First-principles data

[GGA-PBE] L12 Rh3Ta (No. 221): bulk elastic modulus = 263 GPa
[GGA-PBE] cubic NbO (No. 221): bulk elastic modulus = 244 GPa